Within DFT-r2SCAN, a (11-20)-oriented surface of Co-Pt-Cu compound CoPtCu (P3m1) (5.3 Å film) is found to have an average DOS within approximately ±0.2 eV of the Fermi level of 0.607 states/eV per atom, a spin polarisation in the vicinity of the Fermi level of -39.16 % and a maximum local spin moment of 2.095 Bohr magnetons.